DFT results

1. 4H-SiC [P63mc], As on Si's site next to interstitial C, 4H polytype, charge 0, spin 1/2, on the hexagonal site of Si, about Cs symmetry, nucleus: C with 3 Si at 1.87 to 1.90 Å and 1 As at 1.90 Å, 3.0 Å from the atom with the most spin, mean of 2 alike: DD-PBE0 on HSE06 geometries isotropic ¹³C hyperfine coupling constant 25.5 MHz, anisotropic ¹³C HFC A_aniso (A∥ = A_iso + 2A_aniso) 2.90 MHz, Voronoi atomic spin population ρ 0.028 electrons
2. wet-etch step in which aqueous HF2⁻ breaks the Si-H bond of the silicon model cluster SiH(SiH3)2-H, no further explicit waters, etchant at 1 mol/L, associative path: B3LYP-D4/C-PCM (remark: this method missed its lab check; with so few waters the separated reactants lie too high, so the etchant seems too reactive) Gibbs energy change at 25 °C on going from the structure at the foot of the ωB97M-V barrier to the one at its top 104.1 kJ mol⁻¹
3. rs-MgO (16-f.u. supercell, 4 Mg replaced with Ba), single stress-free SQS cell, P1, axes apc ≤ bpc ≤ cpc: r2SCAN+rVV10 (remark: this method missed its lab check; the rock-salt cell is probably only metastable; the rock-salt cell is partly reconstructed) soft phonon frequency for polarization along a 54 cm-1, b-axis soft-mode frequency 139 cm-1, polar soft-mode frequency ωSM along c 54 cm-1, fraction of the a-axis ionic permittivity due to the soft mode 0.28, relative contribution of the soft mode to the lattice dielectric constant along b 0.12, fraction of the c-axis ionic permittivity due to the soft mode 0.11
4. α-Al2O3, Cu(Al) center, 1×10^20 uncharged defects per cm³, each with 2 unpaired electrons, mean over directions: PBEsol (partly with r2SCAN force constants) + T-matrix and Boltzmann transport (remark: the same calculation in r2SCAN missed its lab check; leaves out scattering by the defect's spin or reorientation) phonon thermal conductivity at 300 K with the defect's mass mismatch but unchanged force constants 32.7 W/mK, lattice thermal conductivity at 300 K with defect scattering from force-constant changes only 35.4 W/mK
5. monolayer α-In2Se3, at -2% biaxial strain, uniform polarization reversal at fixed lattice, starting with the fourfold metal below and sixfold above, s is the path length over all atoms: r2SCAN+rVV10 (remark: not checked against measurements) height of the middle anion above the metals' mean at s = 5.48 Å -0.40 Å
6. amorphous La2Si2O7, reaction La-O + H2O → La-OH + H-O of one molecule with one La-O bond, at one 2.75 Å bond picked for a low transition state, with the attacked La bonded to 8 O, and the leaving O to 1 Si and 2 La at angles of 92° and 98° to the bond: r2SCAN+rVV10 (remark: barely checked against measurements; a learned potential made the glass; other bonds change too; probably about 0.2 eV too low, to judge by coupled cluster on molecules; the search is unsure in glasses with a metal; the attacked bond doesn't fully break; the product is barely a minimum) relative TS energy ΔETS (w.r.t. the gas-phase reactant and guest-free glass) -0.79 eV, activation barrier ΔE‡ referenced to the molecule's most stable precursor state at the bond 0.14 eV
7. amorphous SiO2 with 4.1 OH/nm², reaction O-H* + AlMe2(OiPr) → O-AlMe2* + iPrOH (AlMe2(OiPr) = isopropoxodimethylaluminium) at a full inhibitor layer of bis(dimethylamino)dimethylsilane (bound by SiMe2(NMe2)2 + H* → SiC4H12N* + C2H7N; 2.1 per nm²), surface cell area 1.45 nm², p = 10 Pa: transition-state theory on HSE06-D3(BJ)//r2SCAN+rVV10 (remark: not checked against measurements; one patch of a glass that a learned potential made; the slab has a lower form; with estimated vibrations) activation energy from the local Arrhenius slope for gaseous product desorption at 250 °C 0.75 eV, base-10 logarithm of the product desorption rate constant in s⁻¹ at 250 °C 9.8
8. Ag adatom on Ag(111), ε_biax = −1.5%: transition-state theory on r2SCAN+rVV10 (remark: not checked against measurements; only a scale, as the barrier is under 3 kT) surface-diffusion hop rate per path, lowest-barrier direction, 25 °C 1.6e+11 s⁻¹, surface-diffusion hop rate per path, lowest-barrier direction, 100 °C 2.4e+11 s⁻¹, surface-diffusion hop rate per path, lowest-barrier direction, 250 °C 3.9e+11 s⁻¹, surface-diffusion hop rate per path, lowest-barrier direction, 400 °C 5.1e+11 s⁻¹
9. *CH3C(N)NC(CH2)CHO + *O → *CH3C(N)NC(CH2)CO + *OH on Cu(111): r2SCAN+rVV10//rev-vdW-DF2 (remark: the same calculation in rev-vdW-DF2 missed its lab check) activation barrier with respect to the separately adsorbed reactants 1.05 eV
10. reaction W(Cp)* → W* + (Cp)* on W(110): r2SCAN+rVV10//rev-vdW-DF2 (remark: the same calculation in rev-vdW-DF2 missed its lab check; no saddle, and the path may rise further) barrier along the proposed path, relative to the adsorbed reactant 0.14 eV
11. a-InGaZnO (In:Ga:Zn = 5:1:6), O atom (bonded to 1 In, 1 Ga and 1 Zn at 1.84 to 2.14 Å), quenched, defect-free, sample ID 4: r2SCAN with semicore states (remark: such values missed their lab check; a learned potential made the glass) ¹⁷O quadrupole coupling constant (C_Q) -4.78 MHz
12. ScNi2Ga [Fm-3m], relaxed using the r2SCAN functional: r2SCAN + Boltzmann transport with a constant mean free path (remark: this method missed its lab check) apparent carrier density 1/(e·abs(⟨RH⟩)) at 295 K 5.61 ×10²² cm⁻³, carrier Hall mobility normalised to a mean free path of 1 nm at 295 K 1.28 cm² V⁻¹ s⁻¹
13. low-density a-InGaZnO4 (ρ = 4.75 g/cm³), Zn atom (bonded to 4 O at 1.92 to 2.04 Å), quenched, defect-free, sample ID 1: LAK on r2SCAN geometries (remark: such values missed their lab check; a learned potential made the glass) ⁶⁷Zn C_Q 23.4 MHz
14. titanium at the coincidence interface joining the (111) face of copper to the tantalum-terminated (0001) face of trigonal Ta2N, solute coverage 1 atom per 0.72 nm², 13:9 coincidence cell, 13.9° rotation, Ta2N strained -1.2% and -1.2%: RPBE (remark: the same calculation in r2SCAN missed its lab check; an idealized interface, with no sites tried inside the Ta2N; the conductor would break within itself first) free-surface minus interface segregation energy per solute atom (Rice-Wang, negative = embrittling), with the solute on the Cu fracture surface 0.26 eV
15. organosilicate glass (SiCOH) with two methyl groups to three Si (modelled as Si27C18O45H54), reaction Si-CH3 + HBr → Si-Br + CH4 of one molecule with one Si-CH3 bond, at one 1.83 Å bond picked as typical, with the attacked Si bonded to 3 O and 1 C, and the leaving C to 3 H and 1 Si at angles of 109°, 110° and 113° to the bond, with the molecule beside it, before it reacts: r2SCAN+rVV10 (remark: the glass is a bond-switching model) internuclear distance r between the attacked silicon and the leaving carbon 1.82 Å, distance between the attacked Si and the Br of the molecule 4.18 Å, r(Br_mol···H_transferred) 1.45 Å, r(leaving C···transferred H) 2.94 Å
16. the gas-phase ion-pair formation e⁻ + MoO2Cl2(py) → MoOCl2(py)⁺ + O⁻ + e⁻, py: pyridine: B2GP-PLYP-D3(BJ)//ωB97X-D3(BJ) (remark: not checked against measurements) thermochemical threshold at 0 K 11.37 eV
17. fragmentation of an isolated FeF2(CO)3 molecule into FeF2(CO)2⁻ and CO upon electron attachment: PBE0-D3(BJ)//ωB97X-D3(BJ) (remark: not checked against measurements; a ground state's spin is unsure) thermochemical threshold at 0 K -1.81 eV
18. reactant complex of the gas-phase ligand exchange Pt(MeCp)(CH3)3 + AlH(CH3)2 → PtH(MeCp)(CH3)2 + Al(CH3)3, S = 0: ωB97X-D3(BJ) entropy difference ΔS vs. free reactants (298 K, 1 bar) -192.1 J/(mol K), Pt···Al separation in the additional bonding contact between the reactants 2.94 Å, Mayer bond order of the extra platinum–aluminum bond connecting the two reactant fragments 0.15, C···Al separation in the additional bonding contact between the reactants 2.15 Å, Mayer bond order of the extra carbon–aluminum bond connecting the two reactant fragments 0.52, Hirshfeld charge of the first reactant fragment 0.15 e
19. regular O atom near the a-HfO2/a-In2O3 interface, 4.2 Å into the amorphous In2O3 from interface 2, total charge +1, reaction: O-H → H on another O, sought towards the channel's middle: r2SCAN + harmonic transition-state theory (remark: one path at one site in one model; an end point may not be fully relaxed; may include a change elsewhere in the stack; the path dips below its end; only H's modes are counted; no tunnelling; not checked against measurements) deuterium kinetic isotope effect (kH/kD) for the backward reaction at 125 °C 3.6, deuterium kinetic isotope effect (kH/kD) for the backward reaction at 400 °C 2.3
20. monoclinic (P21/c) Hf0.5Zr0.5O2 with Lu on 18.8% of the cation sites and compensating vacancies on 4.69% of the O sites, stress-free, one quasi-random Hf13Zr13Lu6O61 cell: LDA (remark: not checked against measurements; the polar phase is strongly distorted; the monoclinic phase is strongly distorted) ΔE vs. Pca2_1 -14.7 meV per formula unit
21. interstitially incorporated Sb in amorphous Si2N2O, EF at midgap: DD-PBE0 on r2SCAN geometries (remark: not checked against measurements; a learned potential made the glass; the guest binds to a flaw of the glass in some cells) preferred charge state 1 e
22. a regular Hf-O bond near the interface of amorphous HfO2 on amorphous InGa3Zn2O8, 1.6 Å into the amorphous HfO2 from interface 2, total charge 0, reaction: Hf-O + HF → Hf-F + H-O: RPBE (remark: one path at one site in one model; the start was held apart, and is no minimum; not checked against measurements) ΔE_rxn -1.01 eV
23. gaseous SiMe(OH)3, name: trihydroxy(methyl)silane: ωB97M-V without VV10//ωB97X-D3(BJ) (remark: not checked against measurements) average static electronic dipole polarizability 7.27 Å³
24. reactant complex of the gas-phase ligand exchange WOCl4 + SiH3N(CH3)2 → WO(N(CH3)2)Cl3 + SiH3Cl, S = 0: PBE0-D3(BJ)//ωB97X-D3(BJ) (remark: not checked against measurements) enthalpy change from the free reactants at 298 K -57.2 kJ mol⁻¹
25. HfO2 [P42/nmc], Fe(i) center: G0W0@r2SCAN + r2SCAN relaxation energies (remark: a lower state may be missing; less sure for a partly filled d or f shell; the host's gap may be too narrow; not converged with the cell's size; not checked against measurements) (+3/+2) triple donor level above the valence band 2.96 eV
26. gaseous GeH2(OH)⁺, singlet, cation of: dihydrido(hydroxo)germanium: ωB97X-D3(BJ) distance from central Ge to ligand H 1.511 Å, d(Ge–O) 1.696 Å, θ(H–Ge–H) 129 deg, smallest ∠(H–Ge–O) 112 deg, θ_max(H–Ge–O) 119 deg
27. reaction Me-amd* → CH3NC(CH3)NCH2* + H* on Al-terminated RuAl(100), Me-amd: N,N'-dimethylacetamidinate: harmonic transition-state theory on RPBE//rev-vdW-DF2 log10 of the rate constant of the forward reaction in s⁻¹ at 200 °C -4.6, log10 of the rate constant of the forward reaction in s⁻¹ at 300 °C -1.6, log10 of the rate constant of the forward reaction in s⁻¹ at 400 °C 0.5, log10 of the backward rate constant in site⁻¹ s⁻¹ at 300 °C and unit coverages 2.0
28. Sc–Hg pair (neutral atoms, isolated), lowest unrestricted SCF solution located: scalar-relativistic r2SCAN net number of unpaired electrons at 1.3 Å 3, net number of unpaired electrons at 1.4 Å 3, net number of unpaired electrons at 1.5 Å 3, net number of unpaired electrons at 1.6 Å 3, net number of unpaired electrons at 1.8 Å 3, net number of unpaired electrons at 2 Å 3
29. Ru(10-10) + 4.4 O/nm² (adsorbed on the bare surface), 0.92 nm² slab cell: r2SCAN+rVV10 (remark: r2SCAN+rVV10's magnetism here may be an artefact; this method missed its lab check on level shifts) work function Φ 5.42 eV, work function change relative to the unmodified surface 0.56 eV
30. gaseous Mg(iPr-amd)2, name: bis(N,N'-diisopropylacetamidinato)magnesium: ωB97M-V//ωB97X-D3(BJ) (remark: not checked against measurements) first vertical ionization energy 7.04 eV, adiabatic ionization energy 6.81 eV
31. the gas-phase dissociative electron attachment e⁻ + GeH3(tBu) → GeH3 + tBu⁻: ωB97M-V//ωB97X-D3(BJ) (remark: not checked against measurements) thermochemical threshold at 0 K 3.07 eV
32. Sc-substituted polar orthorhombic HfO2 with Sc on 6.25% of cation sites, having compensating vacancies on 1.56% and uncompensated vacancies on 3.12% of its O sites, zero external stress, one Hf30Sc2O61 SQS supercell, one domain, index 1 for the long axis and 3 for the polar axis, pointing along P relative to fluorite: HSE06 (remark: not checked against measurements) e33 -1.36 C/m2, e31 -1.60 C/m2, e32 -1.25 C/m2, e15 -0.28 C/m2, e24 0.50 C/m2